First-principles data

HSE06 predicts that ordered Ga0.5Al0.5N (P3m1) has an assured hole DOS mass mdh calculated with the HSE06 hybrid functional of 2.19 m₀.